First-principles data

Crystal & Space group & Case & Functional & Remark & top zone-centre optical mode [cm⁻¹] \\
\hline
CsSnCl$_3$ & I4/mcm, #140 & same cell size and shape as CsSnBr$_3$ & r²SCAN & without LO-TO splitting & 201 \\
ordered AlAs$_{0.5}$Sb$_{0.5}$ & P-4m2, #115 & -1.2% (001) biaxial strain & GGA-PBEsol & without LO-TO splitting & 362 \\
MgPb$_2$SnSe$_4$ & C2/m, #12 & 3 GPa & GGA-PBEsol & without LO-TO splitting & 217 \\
NiCu3Ag2 & P-3m1 & +1% uniaxial strain along [0001] & GGA-PBEsol & without LO-TO splitting & 268 \\
Cu2ZnTiS2Se2 & Fmm2 & - & GGA-PBEsol & without LO-TO splitting & 401 \\
NaCdAs & P-6m2 & - & LDA & without LO-TO splitting & 219 \\
LaPt2Al & R-3m & - & PET-OMat-S (machine-learned potential) & without LO-TO splitting & 305 \\
In4Bi & P-3m1 & +0.8% uniaxial strain along [1-100] & GGA-PBEsol & without LO-TO splitting & 117 \\
Ti$_3$Zn & P6$_3$/mmc, #194 & - & r²SCAN & without LO-TO splitting & 289 \\
Sn$_7$C & Pmm2, #25 & +0.75% [001] uniaxial strain & SevenNet-l3i5 (machine-learned potential) & without LO-TO splitting & 411 \\
Pt$_2$CuAl & P4/mmm, #123 & - & GGA-PBEsol & without LO-TO splitting & 265 \\
B11 TiAg & P4/nmm, #129 & under +3.6% shear between [100] and [001] & LDA & without LO-TO splitting & 310 \\